Computed values

The recoil ejection of RuCl from the surface of initially clean Ru(0001) with 7.9 Cl atoms added per nm² (kick along the outward normal to the group fragment of 1 Ru and 1 Cl as a whole with ligands that it shared with its neighbours, which has 9 Ru-Ru, 2 Ru-Cl and 2 Cl-Ru bonds to the surface and whose Ru lies 2.09 Å below the highest atom, 0.76 nm² cell at 0 K, one trajectory after a recoil of 10.08 eV) was studied in r2SCAN molecular dynamics, where its kinetic energy of the fragment of 1 Ru and 1 Cl along the normal (at 14.89 fs) equals 9.01 eV, its kinetic energy of the fragment of 1 Ru and 1 Cl along the normal (at 29.95 fs) equals 7.38 eV, its kinetic energy of the fragment of 1 Ru and 1 Cl along the normal (at 46.34 fs) equals 5.78 eV, its kinetic energy of the fragment of 1 Ru and 1 Cl along the normal (at 64.26 fs) equals 4.81 eV, its kinetic energy of the fragment of 1 Ru and 1 Cl along the normal (at 82.29 fs) equals 4.18 eV and its kinetic energy of the fragment of 1 Ru and 1 Cl along the normal (at 105.19 fs) equals 3.46 eV.